Within DFT-r2SCAN, YRhPdAu (Pmmm) is found to have a mean Y Bader volume of 13.0 Å³, a mean Rh Bader volume of 18.5 Å³, a mean Pd Bader volume of 17.9 Å³ and a mean Au Bader volume of 20.3 Å³.